First-principles data

Task: estimate the rev-vdW-DF2 result for a neutral zinc vacancy in PtZn3 [#221] (32-atom cell).
Answer: density of electronic states g(E) within roughly 0.4 eV on either side of the Fermi level 0.316 states/eV per atom

Task: estimate the HSE06 result for Ti2GeWC4 [#8].
Answer: density of electronic states g(E) within roughly 0.4 eV on either side of the Fermi level 0.251 states/eV per atom

Q: What does r2SCAN give for Ir8Al7Co [#139] (close pair)?
A: The density of electronic states g(E) within roughly 0.4 eV on either side of the Fermi level is 0.161 states/eV per atom, the spin polarisation of the electronic states near the Fermi level is -3.61 %, the net magnetic moment of the simulation cell (spin only) is 5.269 μB and the max. atomic spin moment ms is 2.115 μB.

Q: What does vdW-DF2 give for Hf substituting for Ca (next to 6 Ba and 6 Ca) in Ba2Ca7 [P-31m] (14.3% Hf)?
A: The density of electronic states g(E) within roughly 0.4 eV on either side of the Fermi level is 1.631 states/eV per atom.

Q: What does AM05 give for a neutral tantalum vacancy (5-fold site) in Sc2Ta3C4 [#12] (27-atom cell)?
A: The density of electronic states g(E) within roughly 0.4 eV on either side of the Fermi level is 0.329 states/eV per atom.

Task: estimate the LDA result for neutral hydrogen in an interstitial position in MgIn4Ga4 [#139] (27-atom cell).
Answer: density of electronic states g(E) within roughly 0.4 eV on either side of the Fermi level 0.383 states/eV per atom

Task: estimate the PBEsol result for Pd4Pt4In [I4/mmm].
Answer: density of electronic states g(E) within roughly 0.4 eV on either side of the Fermi level 1.017 states/eV per atom, Voigt–Reuss–Hill shear modulus 68.03 GPa, Young's modulus (Voigt–Reuss–Hill average) 185.4 GPa, elastic constant C11 319.4 GPa, elastic constant C12 153.9 GPa and elastic constant C13 200.3 GPa

Q: What does mBEEF give for a neutral Pd-on-Ir antisite (4-fold site) in Y2Ir3PdGa4 [P-4m2] (30-atom cell)?
A: The density of electronic states g(E) within roughly 0.4 eV on either side of the Fermi level is 0.546 states/eV per atom.

Q: What does HSE06 give for a rhodium-for-indium substitution in AuIn2 [#225] (1 in 16) (remark: doubtful)?
A: The density of electronic states g(E) within roughly 0.4 eV on either side of the Fermi level is 0.334 states/eV per atom.

Q: What does r2SCAN give for neutral palladium on the tin site in Pd8InSn2 [#71] (33-atom cell)?
A: The density of electronic states g(E) within roughly 0.4 eV on either side of the Fermi level is 0.422 states/eV per atom.

Task: estimate the r2SCAN+rVV10 result for a neutral nickel vacancy (site 3 of 3) in PtNi3 [#139] (32-atom cell).
Answer: density of electronic states g(E) within roughly 0.4 eV on either side of the Fermi level 1.068 states/eV per atom, spin polarisation of the electronic states near the Fermi level -73.60 %, net magnetic moment of the simulation cell (spin only) 21.76 μB and max. atomic spin moment ms 0.998 μB

Q: What does HSE12s give for a neutral scandium vacancy (8-fold site) in Sc4PdAg3 [#123] (32-atom cell)?
A: The density of electronic states g(E) within roughly 0.4 eV on either side of the Fermi level is 0.624 states/eV per atom.

Task: estimate the HSE06 result for a germanium-for-arsenic substitution in Ti4N2AsSb [#187] (1 in 4).
Answer: density of electronic states g(E) within roughly 0.4 eV on either side of the Fermi level 0.366 states/eV per atom

Task: estimate the HSE12 result for a cadmium-for-gold substitution in MgScPtAu [#216] (1 in 16).
Answer: density of electronic states g(E) within roughly 0.4 eV on either side of the Fermi level 0.379 states/eV per atom

Task: estimate the HSE03 result for MgCu3Zn2 [P63/mmc].
Answer: density of electronic states g(E) within roughly 0.4 eV on either side of the Fermi level 0.211 states/eV per atom

Task: estimate the rVV10 result for a nitrogen-for-sulfur substitution (site 2 of 4) in TaNbW2S8 [#187] (1 in 24).
Answer: density of electronic states g(E) within roughly 0.4 eV on either side of the Fermi level 0.414 states/eV per atom